indium monotelluride (space group Pm-3m, #221); r²SCAN; density of states within about 0.2 eV of the Fermi energy: 0.602 states/eV per atom; average Fermi velocity: 7.319 10⁵ m/s